Calculated properties

Q: What does GGA-PBEsol give for ScB<sub>3</sub>N<sub>4</sub> in #38 (Ima2 order) (remark: doubtful: a label or description may not fit the structure that was computed)?
A: The ΔE relative to the P-43m configuration is -188.9 meV per atom.

Task: estimate the r²SCAN result for HgZn3S4 in Amm2 (Imm2 order).
Answer: ΔE relative to the P-43m configuration 8.749 meV per atom